DFT results

[r2SCAN with spin-orbit coupling] monoclinic La3Se3Sn [C2, No. 5]: spin splitting at the valence edge in r2SCAN = 26 meV, Rashba coefficient of the valence edge in r2SCAN = 0.14 eV Å, share of the valence edge's spins on one axis in r2SCAN = 56 %, overall share of the valence edge's spins on one axis in r2SCAN = 56 %, spin splitting at the conduction edge in r2SCAN = 1 meV
[r2SCAN with spin-orbit coupling] PbLuCuSe3 [Cmcm]: spin splitting at the valence edge in r2SCAN = 0.000 meV, Rashba coefficient of the valence edge in r2SCAN = 0.00 eV Å, spin splitting at the conduction edge in r2SCAN = 0.000 meV, Rashba coefficient of the conduction edge in r2SCAN = 0.00 eV Å, valley splitting of the valence edge in r2SCAN = 0.000 meV
[r2SCAN with spin-orbit coupling] tetragonal Ca2N2Zn [I4/mmm, No. 139]: spin splitting at the valence edge in r2SCAN = 0.000 meV, Rashba coefficient of the valence edge in r2SCAN = 0.00 eV Å, spin splitting at the conduction edge in r2SCAN = 0.000 meV, Rashba coefficient of the conduction edge in r2SCAN = 0.00 eV Å, valley splitting of the valence edge in r2SCAN = 0.000 meV
[r2SCAN with spin-orbit coupling] trigonal AgLuTe2 [P-3m1, No. 164]: spin splitting at the valence edge in r2SCAN = 0.000 meV, Rashba coefficient of the valence edge in r2SCAN = 0.00 eV Å, spin splitting at the conduction edge in r2SCAN = 0.000 meV, Rashba coefficient of the conduction edge in r2SCAN = 0.00 eV Å, valley splitting of the valence edge in r2SCAN = 0.000 meV
[r2SCAN with spin-orbit coupling] rhombohedral ordered Cs0.75Li0.25Pb [R3m, No. 160]: spin splitting at the valence edge in r2SCAN = 246 meV, spin splitting at the conduction edge in r2SCAN = 38 meV, Rashba coefficient of the conduction edge in r2SCAN = 0.61 eV Å, share of the conduction edge's spins on one axis in r2SCAN = 87 %, overall share of the conduction edge's spins on one axis in r2SCAN = 50 %
[r2SCAN with spin-orbit coupling] trigonal CaMg2N2 [P-3m1, No. 164]: spin splitting at the valence edge in r2SCAN = 0.000 meV, Rashba coefficient of the valence edge in r2SCAN = 0.00 eV Å, spin splitting at the conduction edge in r2SCAN = 0.000 meV, Rashba coefficient of the conduction edge in r2SCAN = 0.00 eV Å, valley splitting of the valence edge in r2SCAN = 0.000 meV
[r2SCAN with spin-orbit coupling] trigonal I6Na2Po [P-31m, No. 162]: spin splitting at the valence edge in r2SCAN = 0.000 meV, Rashba coefficient of the valence edge in r2SCAN = 0.00 eV Å, spin splitting at the conduction edge in r2SCAN = 0.000 meV, Rashba coefficient of the conduction edge in r2SCAN = 0.00 eV Å, valley splitting of the valence edge in r2SCAN = 0.000 meV
[r2SCAN with spin-orbit coupling] orthorhombic NiP2Rb2 [Cmcm, No. 63]: spin splitting at the valence edge in r2SCAN = 0.000 meV, Rashba coefficient of the valence edge in r2SCAN = 0.00 eV Å, spin splitting at the conduction edge in r2SCAN = 0.000 meV, Rashba coefficient of the conduction edge in r2SCAN = 0.00 eV Å, valley splitting of the valence edge in r2SCAN = 0.000 meV
[r2SCAN with spin-orbit coupling] orthorhombic CdCs2Se2 [Ibam, No. 72]: spin splitting at the valence edge in r2SCAN = 0.000 meV, Rashba coefficient of the valence edge in r2SCAN = 0.00 eV Å, spin splitting at the conduction edge in r2SCAN = 0.000 meV, Rashba coefficient of the conduction edge in r2SCAN = 0.00 eV Å, valley splitting of the valence edge in r2SCAN = 0.000 meV
[r2SCAN with spin-orbit coupling] BiRhSe [P213]: spin splitting at the valence edge in r2SCAN = 212 meV, spin splitting at the conduction edge in r2SCAN = 7 meV, valley splitting of the valence edge in r2SCAN = 212 meV
[r2SCAN with spin-orbit coupling] rhombohedral AgBiP2Se6 [R3, No. 146]: spin splitting at the valence edge in r2SCAN = 103 meV, spin splitting at the conduction edge in r2SCAN = 334 meV, valley splitting of the valence edge in r2SCAN = 0.000 meV
[r2SCAN with spin-orbit coupling] orthorhombic CsCu2I3 [Cmcm, No. 63]: spin splitting at the valence edge in r2SCAN = 0.000 meV, Rashba coefficient of the valence edge in r2SCAN = 0.00 eV Å, spin splitting at the conduction edge in r2SCAN = 0.000 meV, Rashba coefficient of the conduction edge in r2SCAN = 0.00 eV Å, valley splitting of the valence edge in r2SCAN = 0.000 meV